First-principles data

compound	space group	system	method	calculated E_g [eV]
monoclinic Ca2HgC3N6	C2/m	on the lattice of Cd2HgC3N6	HSE06 hybrid DFT	2.93
In2Al6P5As3	P3m1	-	M06-SX	1.59